Computed values

Formula & Case & Method & Remark & Minimum Si-N distance from the solute [Å] & net atomic charge of the Si solute (Bader) [e] & Voronoi volume of the Si solute [Å^3] \\
\hline
Si at the coincidence interface of Ir(111) with β-Si3N4(0001) & most stable site, one solute atom per 1.60 nm², matched at 25:3 surface cells, rotated by 30°, Si3N4 strained by 3.2% and 3.2% & r²SCAN & an idealized interface, with no sites tried inside the Si3N4 & 1.76 & 1.66 & 14.8 \\